First-principles data

Compound; Space group; Method; Result
O6 Pa1 Ra3; R3̄, #148; DFT-r2SCAN; "Ra 6d projected DOS at the Fermi level (states/eV per Ra atom) 0.085; Pa 6d projected DOS at the Fermi level (states/eV per Pa atom) 0.006; Pa 5f projected DOS at the Fermi level (states/eV per Pa atom) 0.27; O 2p projected DOS at the Fermi level (states/eV per O atom) 0.58"
lead orthosilicate; P1̄, #2; DFT-r2SCAN; "ratio of bulk modulus to shear modulus 2.61; P-wave velocity VP 3.15 km/s; speed of sound (transverse waves) 1.59 km/s; vm 1.78 km/s; Debye temperature θD 210 K; theoretical minimum κL 0.55 W m⁻¹ K⁻¹"
Br1 Cd1 O4 Tc1; C2/m, #12; DFT-r2SCAN; "band gap pressure coefficient -377 meV/GPa; computed band-gap deformation potential dE_g/d ln V 5.09 eV; computed derivative of the smallest direct gap with respect to ln V 4.89 eV; K 13.5 GPa"
Bi3 Dy5; Pnma, #62; r2SCAN+rVV10; "Dy 5d projected DOS at the Fermi level (states/eV per Dy atom) 0.94; Bi 6s projected DOS at the Fermi level (states/eV per Bi atom) 0.007; Bi 6p projected DOS at the Fermi level (states/eV per Bi atom) 0.097"
barium fluoroberyllate; Pnma, #62; DFT-r2SCAN; E_form -3.94 eV/atom
Fr₂NaCmBr₆; Fm3̄m, #225; r2SCAN+rVV10; "me* (DOS) 17 m_e; Nc at 300 K 1.8e+21 cm⁻³; energy distance to the next-lowest conduction band with the same spin orientation 0.12 eV; separation between the spin-up and spin-down conduction band minima 0.98 eV; hole effective mass mh* 2.4 m_e; density-of-states mass md* for holes 3.8 m_e"
Ag3 Br6 Cs1; P1, #1; r2SCAN+rVV10; "Drude plasma frequency 0.53 eV; RMS Fermi velocity 1.93 ×10⁵ m/s; product of resistivity and mean free path 382 ×10⁻¹⁶ Ω m²; plasma frequency along the direction where it is lowest 0.28 eV; ħω_p (max) 0.76 eV; resistivity × MFP along the best axis 218 ×10⁻¹⁶ Ω m²"
H4 O9 P2 V1; P4/ncc, #130; r2SCAN+U; "energy above the convex hull 0.0 meV per atom; ρ 2.74 g/cm^3"
ZrFeSi2; Cmce; DFT-r2SCAN; E_form -0.61 eV/atom
La2 Pd1 Pt2 Sn3 Y1; Amm2, #38; DFT-r2SCAN; "CIELAB lightness L* 76; a* coordinate in CIELAB color space 4; CIELAB yellow-blue coordinate b* 2; chroma in the CIE L*a*b* colour space 4"
Ga1 Ni1 Y1; P6₃/mmc, #194; DFT-r2SCAN; "elastic constant C11 155 GPa; elastic constant C12 104 GPa; elastic constant C13 75.4 GPa; elastic constant C33 89.9 GPa; elastic constant C44 46.4 GPa"
Cl4 I2 K2 Te1; I4/m, #87; r2SCAN+rVV10; "electron occupation of the 3p subshell per potassium atom 6.0; centroid of the occupied K 3p PDOS (E_VBM = 0) -12.79 eV; electron occupation of the 5s subshell per tellurium atom 2.0; centroid of the occupied Te 5s PDOS (E_VBM = 0) -10.98 eV; electron occupation of the 5p subshell per tellurium atom 2.8; electron occupation of the 5p subshell per iodine atom 5.3"